Compound	Symmetry	System	Method	Result
Ta3Sb2S6	P63/mcm	antimony-121 Mössbauer spectra	r2SCAN	Sb isomer shift relative to InSb -5.25 mm/s; eQV_zz(Sb) -13.58 mm/s; principal EFG component Vzz at the Sb site 31.0 ×10²¹ V/m²; (Vxx − Vyy)/Vzz at the Sb site 0.00
C32H37BrO5	P1	-	r²SCAN+rVV10	energy offset between the first and second valence bands 0.10 eV